Simulation summary

HSE06 ΔSCF on r²SCAN+rVV10 geometries run on OH/H-terminated Ge(100)-(2×1) (one of each per dimer, all OH on the same side of the dimer row), Si atom (in Cl2HSi; bonded to H and 2 Cl, and to O of the surface) of reacted SiH2Cl2 (split into Cl2H2OSi (with OH from the slab, with no bond to the surface) and H (on Ge)), adsorbate coverage of 0.78 per nm² (remark: its lab check passed, but had no case like this; other products may be lower) finished: Si 2p3/2 BE (vs. E_vac of the adsorbate-free surface, one-point calibration to experiment) = 107.76 eV
PBE0-D3(BJ) on r²SCAN+rVV10 geometries run on a-Ta₂O₅, reaction Ta-O + H2S → Ta-SH + H-O of one molecule with one Ta-O bond, scissile bond of 1.94 Å chosen to give a low-energy product, attacked Ta center 6-fold coordinated by O, departing O 2-fold by Ta with a bond angle of 133° (remark: a learned potential made the glass; the attacked bond doesn't fully break; a higher saddle may lie on the way) finished: calculated Eg (Γ point, TS) = 4.66 eV
PBEsol on HSE06 geometries run on monoclinic HfO₂, Nb-Ca pair (Nb_Hf–Ca_Hf), charge state 0, total spin 1/2, approximate point group C1 (remark: this charge is never the stable one) finished: total spin-up minus spin-down population of the Ca atoms = 0.00 electrons, total spin-up minus spin-down population of the Hf atoms = -0.04 electrons, total spin-up minus spin-down population of the Nb atoms = 0.00 electrons, total spin-up minus spin-down population of the O atoms = 1.04 electrons
DD-PBE0 on HSE06 geometries run on 4H-SiC, Sc-F pair (Sc_Si–F_C), 4H polytype, charge -1, spin 1/2, on the hexagonal site of Si and the quasi-cubic site of C, about Cs symmetry, nucleus: C with 4 Si at 1.84 to 1.90 Å, 3.55 Å from the atom with the most spin, mean of 2 alike finished: isotropic ¹³C hyperfine coupling constant = 10.3 MHz, b(¹³C) (where A∥ = a + 2b) = 2.37 MHz, spin density integrated over the atom's Voronoi cell = 0.024 electrons